Calculated properties

Task: estimate the HISS result for neutral V_Te (site 2 of 2) in Pb7S2Se2Te3 (C2/m, monoclinic) (42-atom cell) (remark: doubtful).
Answer: computed largest gap near E_F 0.547 eV

Q: What does BEEF-vdW give for a (010) film of Bi5Sb7 (about 13 Å thick ({11-20} on the underlying hexagonal axes), with Sn for the outermost Sb)?
A: The work function is 4.3 eV.